DFT results

## HfZrNb2O8 (Pmm2)
DFT-PBE results
remark: doubtful
density of electronic states g(E) within roughly 0.4 eV on either side of the Fermi level: 0.519 states/eV per atom

## CuSeS (Pca2_1), +3% biaxial strain in the (001) plane, other dimensions held
DFT-PBE results
density of electronic states g(E) within roughly 0.4 eV on either side of the Fermi level: 0.586 states/eV per atom
energy relative to the unstrained structure: 13.42 meV/atom
average in-plane stress (tensile positive): 3.653 GPa

## W5MoN6 (Pmm2), +0.75% shear strain between [010] and [001]
DFT-PBE results
density of electronic states g(E) within roughly 0.4 eV on either side of the Fermi level: 0.493 states/eV per atom
energy relative to the unstrained structure: 0.145 meV/atom
shear stress: 0.612 GPa

## ZrCo6Ge6 (P6/mmm), +2% biaxial strain in the (0001) plane
DFT-PBE results
density of electronic states g(E) within roughly 0.4 eV on either side of the Fermi level: 0.779 states/eV per atom
energy relative to the unstrained structure: 9.630 meV/atom
average in-plane stress (tensile positive): 5.620 GPa

## TiZn2 (P6_3/mmc), -0.5% uniaxial strain along [11-20]
DFT-PBE results
density of electronic states g(E) within roughly 0.4 eV on either side of the Fermi level: 0.671 states/eV per atom
spin polarization near the Fermi level: -11.90 %
maximum site-projected spin moment: 0.895 Bohr magnetons
energy relative to the unstrained structure: 0.245 meV/atom
uniaxial stress (tension positive): -0.864 GPa

## In6GaNAs6 (R3m)
DFT-PBEsol results
density of electronic states g(E) within roughly 0.4 eV on either side of the Fermi level: 0.109 states/eV per atom

## Sc2OSeTe (Cm)
LAK results
remark: doubtful: the cells may differ in a second way, such as a distortion that only some of them made, so their differences needn't come from the stated change
density of electronic states g(E) within roughly 0.4 eV on either side of the Fermi level: 0.086 states/eV per atom

## Ge3Bi2Te6 (R3m), +1.6% biaxial strain in the (0001) plane
DFT (LDA) results
density of electronic states g(E) within roughly 0.4 eV on either side of the Fermi level: 0.196 states/eV per atom

## LaAs2 (Cmce)
PBE+D3(BJ) results
density of electronic states g(E) within roughly 0.4 eV on either side of the Fermi level: 0.339 states/eV per atom

## Ti3V2Ge3 (P6_3/mcm), +1.6% uniaxial strain along [0001]
DFT-PBE results
density of electronic states g(E) within roughly 0.4 eV on either side of the Fermi level: 0.782 states/eV per atom
energy relative to the unstrained structure: 3.524 meV/atom
uniaxial stress (tension positive): 4.662 GPa

## TaCr5N6 (P-6m2), +3% biaxial strain in the (0001) plane, other dimensions held
DFT (r2SCAN) results
density of electronic states g(E) within roughly 0.4 eV on either side of the Fermi level: 0.772 states/eV per atom

## Mg3CuO4 (Pm-3m)
DFT (r2SCAN) results
density of electronic states g(E) within roughly 0.4 eV on either side of the Fermi level: 0.170 states/eV per atom